Calculated properties

Mg and Ti co-doped wurtzite AlN (25% and 25% of cation sites, respectively), 0 GPa, one Al24Mg12Ti12N48 quasirandom supercell, lowest of the unconstrained ferroelectric switching paths found, 48 formula units by LDA (remark: not checked against measurements; its saddle is one of uniform reversal) -> polarisation switching barrier 16.7 meV per formula unit
vacancy-compensated Lu-doped Pca2₁ ZrO2, Lu on 12.5% of cation sites and vacancies on 3.12% of O sites, at zero stress, one Zr28Lu4O62 SQS realization, spatially uniform switching, roles of polar and spacer layers exchanged by r2SCAN+rVV10 (remark: not checked against measurements) -> polarisation switching barrier 30.1 meV per formula unit, relative energy of the reversed state (initial state = 0, dopants not redistributed) 28.9 meV per formula unit, spontaneous polarisation along c, taken as half the switched charge 41.0 μC/cm2
polar orthorhombic (Pca21) ZrO2 with Gd on 3.12% of the cation sites and Nb on 3.12% of the cation sites, stress-free, one quasi-random Zr30GdNbO64 cell, uniform polarization reversal with the polar and spacer layers swapping roles by PBEsol (remark: not checked against measurements; the band's highest image may be no saddle; another path to the same state is lower) -> polarisation switching barrier 101.1 meV per formula unit
Mg and Zr co-doped wurtzite GaN (8.33% and 8.33% of cation sites, respectively), 0 GPa, one Ga40Mg4Zr4N48 quasirandom supercell, lowest of the unconstrained ferroelectric switching paths found, 48 formula units by LDA (remark: not checked against measurements) -> polarisation switching barrier 102.6 meV per formula unit
wz-GaN with a cation-site B concentration of 4.17%, (0001) thin film, +2% epitaxial strain, one Ga46B2N48 SQS supercell, lowest unconstrained path found for ferroelectric switching of 48 f.u. by r2SCAN+rVV10 (remark: not checked against measurements) -> polarisation switching barrier 105.6 meV per formula unit
wz-AlN with a cation-site In concentration of 8.33%, (0001) thin film, in-plane biaxial strain +2%, one Al44In4N48 quasirandom supercell, homogeneous ferroelectric switching along the path through the planar h-BN-like configuration by PBEsol (remark: not checked against measurements) -> polarisation switching barrier 294.2 meV per formula unit, relative energy of the reversed state (initial state = 0, dopants not redistributed) 0.0 meV per formula unit, spontaneous polarisation along c, taken as half the switched charge 122.2 μC/cm2
polar Pca2₁ phase of HfO2 with 6.25 cat.% Ce, (111)-oriented film at 0% epitaxial strain, biaxial, one Hf30Ce2O64 special quasirandom structure, uniform switching through the Pbcm phase, oxygen ions passing through the cation planes by PBEsol (remark: not checked against measurements) -> polarisation switching barrier 168.6 meV per formula unit, relative energy of the reversed state (initial state = 0, dopants not redistributed) -0.1 meV per formula unit, spontaneous polarisation along c, taken as half the switched charge 69.3 μC/cm2
polar o-phase HfO2 with Ce replacing 12.5% of the cations plane by plane, in adjacent cation planes normal to its b axis, Hf28Ce4O64 simulation cell under stress-free conditions, homogeneous 180° switching with the roles of the ferroelectric and spacer layers reversed by r²SCAN (remark: not checked against measurements; another path to the same state is lower) -> polarisation switching barrier 46.6 meV per formula unit